A neutral chlorine vacancy defect (next to 1 Mg and 2 Mn) in a sheet of Cl6Mg2Mn (27-atom host supercell) was studied in r2SCAN meta-GGA, where its EA equals 3.5 eV.

A bismuth atom occupying a tellurium lattice site (site 3 of 3) in In2Sb2Se3Te3 [P1] (sublattice concentration 1/9) was studied in r2SCAN meta-GGA, where its D(E) averaged from about 0.4 eV below to about 0.4 eV above EF equals 0.260 states/eV per atom.

Bi substituting for S (site 3 of 3) in HfS3 [P21/m] (1 in 24) was studied in rVV10 (remark: doubtful: the moment doesn't fit the electron count, so bands are partly filled on this k-mesh), where its total spin magnetic moment of the cell equals 0.556 Bohr magnetons and its maximum spin magnetic moment on a single atom equals 0.136 Bohr magnetons.

A gallium atom occupying a cobalt lattice site in L12 Co3V (sublattice concentration 1/24) was studied in r2SCAN meta-GGA, where its ΔE_sub equals -0.4 eV.

Within DFT (PBEsol), AlMgNiPt [F-43m] is found to have a calculated bandgap energy of 0.0 eV.

AuSi2Y2 [P4/mbm] was studied in r2SCAN meta-GGA, where its lattice constant a equals 6.872 Å, its c-axis length equals 4.305 Å, its theoretical density equals 7.040 g/cm^3, its ⟨dNN⟩ equals 2.665 Å and its separation of the closest pair of atoms equals 2.392 Å.

ReS4W [P-1] was studied in r2SCAN+D3(BJ), where its formation energy from the elements equals -0.8 eV per atom.

Within DFT (PBEsol), a sulfur atom occupying a chlorine lattice site (site 2 of 3) in Cl5InLa4 [P-1] (sublattice concentration 1/20) is found to have a D(E) averaged from about 0.4 eV below to about 0.4 eV above EF of 0.532 states/eV per atom.

A gallium atom occupying a mercury lattice site in β-HgS (sublattice concentration 1/27) was studied in r2SCAN+D3(BJ), where its ΔE_sub equals -1.1 eV.

Within PET-OMat-S (machine-learned potential), Fe3NiPt2 [C2/m] is found to have a formation energy from the elements of -0.1 eV per atom.

The (110) surface of Ba2Zr3O8 [C2/m] (11.5 Å film) was studied in DFT (PBEsol), where its calculated bandgap energy equals 3.7 eV.

A (1 1 0) slab of AlCrHfRu [F-43m] (11.0-Å-thick slab) was studied in DFT (PBEsol), where its net magnetic moment μ equals 0.7 Bohr magnetons per atom.

A carbon atom occupying a phosphorus lattice site in BaGaO8P2 [C2/m] (sublattice concentration 1/8) was studied in r2SCAN+D4 (remark: doubtful: the average over energy may be far from the value at the Fermi level itself, and can even change the other way), where its D(E) averaged from about 0.4 eV below to about 0.4 eV above EF equals 0.658 states/eV per atom.

A neutral gallium vacancy defect in GaRhV6 [Pm-3] (32-atom host supercell, chemical potentials taken from the elemental phases) was studied in r2SCAN+SOC, where its formation enthalpy equals 4.0 eV.

Within r2SCAN+rVV10+SOC, a lead atom occupying a gallium lattice site in L21 GaPd2Sc (Pb doping level: 25%) is found to have a D(E) averaged from about 0.4 eV below to about 0.4 eV above EF of 0.473 states/eV per atom.

I substituting for Te in TaSiTe [P4/nmm] (1 in 8) was studied in HSE06 hybrid DFT (remark: doubtful: it includes the strain energy of another functional's geometry), where its ΔE_sub equals 0.8 eV.

The (010) surface of Mg2CdSe3 [Cc] (12.7 Å film) was studied in HSE06 hybrid DFT, where its calculated direct gap Eg,dir equals 3.077 eV.

A (0001) slab of AgAu6Sn8 [R-3] (12.5-Å-thick slab) was studied in N12 (remark: doubtful: it includes the strain energy of another functional's geometry), where its surface energy per unit area equals 0.2 J m⁻².

Within BEEF-vdW, a magnesium atom occupying a gold lattice site in AuInO4Ra2 [P4/mmm] (sublattice concentration 1/4) is found to have a total spin magnetic moment of the cell of 0.927 Bohr magnetons and a maximum spin magnetic moment on a single atom of 0.044 Bohr magnetons.

A lead atom occupying a tellurium lattice site (site 4 of 5) in In7Te10 [R32] (sublattice concentration 1/20) was studied in optB88-vdW, where its calculated largest spacing between adjacent energy levels near the Fermi level equals 0.786 eV and its calculated HOMO-LUMO gap equals 0.786 eV.

Within r2SCAN meta-GGA, a (11-20) film of KCuCl2 (about 10 Å thick (on the ordered crystal's own axes), with Rb for the outermost K) is found to have an ionisation energy of 5.2 eV.

Co3FeGa2 [P-3m1] was studied in DFT (PBEsol), where its formation energy from the elements equals -0.3 eV per atom.

An antimony atom occupying a tellurium lattice site (2-fold site) in Ga2Te3 [I41md] (sublattice concentration 1/18) was studied in DFT (PBEsol) (remark: doubtful: the moment doesn't fit the electron count, so bands are partly filled on this k-mesh), where its total spin magnetic moment of the cell equals 0.716 Bohr magnetons and its maximum spin magnetic moment on a single atom equals 0.238 Bohr magnetons.

A (0 0 1) slab of CuSiZr [Pnma] (10.8-Å-thick slab) was studied in r2SCAN meta-GGA, where its ⟨dNN⟩ equals 2.515 Å, its geometric slab thickness excluding atomic radii equals 9.879 Å and its separation of the closest pair of atoms equals 2.387 Å.